{"formula": "CO(ads) on Ru(10-15)", "case": "slab cell with a surface area of 1.35 nm²", "xc": "RPBE//rev-vdW-DF2", "remark": "a forced packing, past saturation", "mean adsorption energy per adsorbate (negative if bound) (17.7 per nm²) [eV]": -0.52}
{"formula": "silicon (100)-(2×1) with a single fluorine on each dimer atom", "case": "etch step (*Si)2SiF2 + H(g) → (*Si)SiHF2 + *Si• (H• breaking the Si-Si back bond; once the site has reacted with 1 F2), 1.18 nm² slab cell", "xc": "HSE06-D3(BJ)//r²SCAN+rVV10 with a CCSD(T) cluster correction", "remark": "not checked against measurements", "reaction energy (from the separated reactants to the product) [eV]": -1.24}
{"formula": "quartz (O₂Si)", "sg": "P3₂21, #154", "case": "oxygen self-interstitial adjacent to hafnium substituting for silicon (Oᵢ–Hf_{Si}), charge -1, spin 1/2, about C1 symmetry, nucleus: Hf with 5 O at 1.94 to 2.05 Å, part of the defect, 2.04 Å from the atom with the most spin", "xc": "DD-PBE0 on HSE06 geometries", "net spin on the atom (in its Voronoi cell) [electrons]": -0.025}
{"formula": "CH₂C(C)CCH on the Ru/Si-terminated CsCl-type RuSi(110) surface", "xc": "RPBE//rev-vdW-DF2", "remark": "the same calculation in rev-vdW-DF2 missed its lab check", "formation energy (against CH4(g) and H2(g)) [eV]": 9.12}
{"formula": "wurtzite BeO", "case": "interstitial molybdenum atom (Moᵢ), μ_i = μ_i(pure element) for every species", "xc": "HSE06", "remark": "a lower state may be missing; the guest may have taken a host atom's site; a hybrid suits this metal reservoir poorly; not checked against measurements", "formation energy with Fermi level at valence band top (charge +4) [eV]": -2.01}
{"formula": "GaN(0001) with 3/4 ML of F (1 ML = one per top-layer Ga atom)", "xc": "PBEsol ΔSCF on r²SCAN+rVV10 geometries", "remark": "its lab check passed, but had no case like this; the slab has an unscreened polarization field; its calibration, in a metal, may not carry over", "core-level Ga 2p3/2 binding energy (interior line, about 6 Å deep, from the vacuum level, calibrated to one measured line) [eV]": 1123.95}
{"formula": "gaseous MoCl5 in the saturated vapor over solid Mo2Cl10", "case": "molecular crystal, space group P-1, 1 formula unit per primitive cell", "xc": "r²SCAN-D4//rev-vdW-DF2", "remark": "the same calculation in rev-vdW-DF2 missed its lab check on differences between like compounds; melting and decomposition are ignored; the crystal has an imaginary mode; the crystal's vibrations may need more k-points; the crystal's electronic state is unsure", "mole fraction (at the temperature where the vapor pressure is 1 Torr)": 1}
{"formula": "Al(CH₃)₃ + CH₃OH → Al(CH₃O)(CH₃)₂ + CH₄ protolysis transition state in the gas phase", "case": "along the singlet reaction coordinate", "xc": "ωB97X-D3(BJ)", "magnitude of the imaginary frequency [cm-1]": 1239, "Al-H distance (additional bond between the two reactants) [Å]": 1.80, "Al-H Mayer bond order (additional bond between the two reactants)": 0.13, "total Hirshfeld charge on the first reactant's atoms [e]": -0.03}